{"compound": "three-step thermal ALD of RuAl with RuCl₄, Al(CH₃)₃ and H₂ pulses, in that order, on Al-terminated RuAl(100)", "system": "doses: 10 Pa for 2 s then 100 Pa for 10 s then 100 Pa for 10 s, with 5 s purges", "method": "a mean-field microkinetic model on RPBE//rev-vdW-DF2 (worse than guessing on published processes)", "remark": "this model missed its lab check; growth from the precursor alone may be false; saturation is unsure, as dense layers rebuild the surface; self-limited growth, off the film's composition", "net growth per cycle (GPC) of Al at 100 °C [atoms/nm²]": 0.00, "net growth per cycle (GPC) of Ru at 100 °C [atoms/nm²]": 3.4, "net growth per cycle (GPC) of Al at 200 °C [atoms/nm²]": 0.00, "net growth per cycle (GPC) of Ru at 200 °C [atoms/nm²]": 2.2, "net growth per cycle (GPC) of Al at 300 °C [atoms/nm²]": 0.00, "net growth per cycle (GPC) of Ru at 300 °C [atoms/nm²]": 1.7}